crystal; symmetry; method; remark; ΔE_f [eV atom⁻¹]
Cu2ScAlS3Se; P1; HSE06; -; -1.13
LaPtSbO6; P312; vdW-DF-cx; -; -1.84
CaSnWO6; P312; HSE06; -; -2.24
Ni2CuAg5; P2/m; PBEsol; -; 0.18
Li2SrSnSe4; I-42m; r2SCAN; -; -1.33
Na2In3Br5; C2/m; BLYP; -; -1.40
HgZn3S2Te2; P3m1; WC; -; -0.40
ZrNbO4F; P2221; r2SCAN; -; -3.34
CaAl2Bi2; R-3m; rSCAN; doubtful: it includes the strain energy of another functional's geometry; -0.32
NbAuLi; Cmme; optB88-vdW; doubtful: it includes the strain energy of another functional's geometry; -0.24
CuAlSn2O6; R3; SevenNet-0 (machine-learned potential); -; -1.67
MgLiN; P42/mmc; vdW-DF3-opt1; -; -0.67
scandium aluminate (ScAlO3); Pmn21; SevenNet-0 (machine-learned potential); -; -3.10
Au2Al2Se3Te; C2; PBEsol; -; -0.39
Cd7S6Se; R3m; BEEF-vdW; -; -0.68
Sr2GaO3H; I4mm; RPA@r2SCAN; -; -2.27